Calculated properties

Compound; Symmetry; Method; Remark; Result
YSc2InN4; Cmmm, No. 65; DFT-HSE06; doubtful; hole effective mass (harmonic mean over directions) 0.486 mₑ
CsKH2; R3m, No. 160; AM05; -; hole effective mass (harmonic mean over directions) 0.856 mₑ
AlInGaAsP2; C2221, No. 20; DFT-PBEsol; -; "hole effective mass (harmonic mean over directions) 0.212 mₑ; G_Hill 39.64 GPa; Young's modulus (Voigt–Reuss–Hill average) 100.9 GPa; highest Γ-point phonon frequency of the simulation cell 419.3 cm^-1; excess enthalpy over a mechanical mixture of I-4m2 In2GaAsP2 and I-4m2 Al2GaAsP2 -0.873 meV/atom; Poisson's ratio νH in the Hill approximation 0.273"
potassium lithium tungstate; I-4, No. 82; DFT (LDA); doubtful; hole effective mass (harmonic mean over directions) 6.497 mₑ
SrLa2ZnO5; I4/mcm; DFT-PBEsol; -; "hole effective mass (harmonic mean over directions) 1.002 mₑ; G_Hill 49.01 GPa; Young's modulus (Voigt–Reuss–Hill average) 128.5 GPa; single-crystal elastic constant C11 185.8 GPa; single-crystal elastic constant C12 79.40 GPa; single-crystal elastic constant C13 74.24 GPa"
BeZnIBr3; P1, No. 1; rVV10; doubtful; hole effective mass (harmonic mean over directions) 1.582 mₑ
CaInAlCl6; P312, No. 149; DFT-r2SCAN; doubtful; hole effective mass (harmonic mean over directions) 0.798 mₑ
PbSi6C7; I-4m2, No. 119; MGGAC; doubtful; hole effective mass (harmonic mean over directions) 0.810 mₑ
Al2GeO5; Cmcm; PBEsol+U; -; hole effective mass (harmonic mean over directions) 2.153 mₑ
Mg4ZnO5; Immm, No. 71; AK13; doubtful; hole effective mass (harmonic mean over directions) 2.192 mₑ
Cd4S2SeTe; Cm, No. 8; MGGAC; -; hole effective mass (harmonic mean over directions) 0.457 mₑ
LiLuSi2O6; R-3, No. 148; WC; -; hole effective mass (harmonic mean over directions) 1.624 mₑ
Na2PdPtP2S8; Fmmm, No. 69; DFT-PBEsol; -; "hole effective mass (harmonic mean over directions) 1.428 mₑ; G_Hill 12.85 GPa; Young's modulus (Voigt–Reuss–Hill average) 32.47 GPa; highest Γ-point phonon frequency of the simulation cell 574.3 cm^-1; excess enthalpy over a mechanical mixture of I4/mcm NaPdPS4 and I4/mcm NaPtPS4 -0.303 meV/atom; Poisson's ratio νH in the Hill approximation 0.264"
CsNaHgTe2; I-4m2, No. 119; TASK; -; hole effective mass (harmonic mean over directions) 0.460 mₑ
Y4AlGaN6; C2/m; DFT-r2SCAN; -; "hole effective mass (harmonic mean over directions) 0.536 mₑ; highest Γ-point phonon frequency of the simulation cell 619.8 cm^-1"
CsKS; F-43m; DFT-PBEsol; doubtful; hole effective mass (harmonic mean over directions) 2.176 mₑ